First-principles data

| formula | symmetry | method | remark | highest zone-center phonon [cm-1] |
|---|---|---|---|---|
| Ca2 Rh1 | I4/mmm | PBEsol | without LO-TO splitting | 224 |
| C1 N2 Ti6 Zr3 | C2/m | PBEsol | without LO-TO splitting | 676 |
| Hg6 S5 Se1 | R3m | PET-OMAD-S (machine-learned potential) | without LO-TO splitting | 280 |
| Ag1 Cu1 Pt1 Zn1 | P4mm | HSE06 | without LO-TO splitting | 207 |
| As1 Cu1 Zn2 | Fm-3m | HSE06 | without LO-TO splitting | 117 |
| H6 Ni1 Pt1 | R-3 | SevenNet-l3i5 (machine-learned potential) | without LO-TO splitting | 1608 |
| Rh7 Ti1 | Fm-3m | vdW-DF3-opt1 | without LO-TO splitting | 265 |
| alpha-titanium | - | r2SCAN | without LO-TO splitting | 170 |